interstitial O in amorphous In-Ga-Zn-O with an In:Ga:Zn atomic ratio of 3:2:1, q = -1, d(O–Ga) = 1.93, 1.99 Å, d(O–In) = 2.14 Å by r²SCAN (remark: a learned potential made the glass; a lower form of another sort isn't counted) → Bader charge of that O -1.26 e
sublimation Al2(C9H10NO)2(Me)4(s) → Al2(C9H10NO)2(Me)4(g) (C9H10NO has SMILES [O-]C1CCCc2cccnc21), molecular crystal, space group C2, 1 formula unit per primitive cell, an ordered model of a disordered crystal by r2SCAN+rVV10//rev-vdW-DF2 (remark: the same calculation in rev-vdW-DF2 missed its lab check on differences between like compounds) → static sublimation energy (no vibrations) 185.7 kJ/mol, sublimation enthalpy at 298 K (estimated as the static energy minus 2RT) 180.8 kJ/mol
12-cation-layer unsupported (110) slab of anatase TiO2 (space group I41/amd), clean surface by one-shot HSE06 on r2SCAN+rVV10 orbitals and geometries (remark: not checked against measurements; one-shot gaps come out too wide in this compound; the k-mesh can miss a band edge) → electron affinity (mean of both faces) 3.71 eV, computed band gap (counting any surface states) 4.26 eV
a-InGaO (In:Ga = 1:1), In atom (with a share of the trapped electrons; neighbours O at 2.12, 2.34, 2.34, 2.40 and 2.43 Å; nearest metal In at 2.93 Å; 4.24 Å from the defect) at interstitial H (charge -1; as a hydroxyl; nearest metals Ga at 2.5 Å, In at 2.6 Å, Ga at 2.8 Å, In at 3.2 Å and In at 3.3 Å) by r2SCAN ΔSCF (remark: not checked against measurements; a learned potential made the glass; metals trap two of the electrons, and in HSE06 such forms are almost never as stable as charge +1; without the cell's charged background, about 0.2 eV higher per unit of positive charge) → core-level In 3d binding-energy shift (relative to its element's mean in the defect-free film) -0.35 eV
GeO2 in I4_1/amd, #141 by GGA-PBEsol (remark: the same calculation in r2SCAN+rVV10 missed its lab check) → static dielectric constant (at 0 K) 11.9
gaseous WCl3(OH)⁻, quartet, anion of: trichloro(hydroxo)tungsten by ωB97X-D3(BJ) → zero-point energy 0.458 eV, lowest harmonic wavenumber 60 cm-1, highest harmonic wavenumber 3798 cm-1
bare buckled-dimer Ge(100)-p(2×2) vs a-SiO2 (4.1 OH/nm²), initial uptake of GeH4 with no inhibitor, P_prec = 10 Pa by transition-state theory on r2SCAN+rVV10 (no better than guessing on published processes) (remark: this method missed its lab check on sticking probabilities; first steps on ideal surfaces, not a film's selectivity; one patch of a glass that a learned potential made; the limits are for a further step that takes 1 s or no time; the reference surface relaxed to a lower form; the slab has a lower form; this approach missed its lab check on selectivity; uptake on bare Ge may be too low) → lower limit of log10 of the uptake rate on bare Ge over that on SiO2 (500 °C) 6.7, lower limit of log10 of the uptake rate on bare Ge over that on SiO2 (600 °C) 4.6, upper limit of log10 of the uptake rate on bare Ge over that on SiO2 (500 °C) 8.3, upper limit of log10 of the uptake rate on bare Ge over that on SiO2 (600 °C) 7.5
α-cristobalite SiO2(101) with 4.9 single silanols per nm², surface O atom (bonded to H and Si, and to Zr of the adsorbate; 0.3 Å below the adsorbate-free surface's top heavy atom) beside intact adsorbed ZrCl4, coverage 0.61 per nm² by PBEsol ΔSCF on r2SCAN+rVV10 geometries (remark: its lab check passed, but had no case like this) → core-level O 1s binding energy (from the vacuum level of the adsorbate-free surface, calibrated to one measured line) 538.78 eV, core-level O 1s binding-energy shift (relative to the substrate's own line) 0.84 eV